DFT results

Formula  Space group  Case  Functional  Remark  ²⁹Si isotropic hf coupling (A_xx + A_yy + A_zz)/3 [MHz]  Anisotropic HF interaction constant b for ²⁹Si (defined by A∥ = a + 2b) [MHz]
4H-silicon carbide  P63mc, No. 186  Os dopant on a Si site, 4H polytype, charge +1, spin 1/2, on the quasi-cubic site of Si, about Cs symmetry, nucleus: Si with 4 C at 1.87 to 1.91 Å, 3.11 Å from the atom with the most spin, mean of 4 alike  DD-PBE0 on HSE06 geometries  the isotropic part lacks core polarization  -28.5  -3.97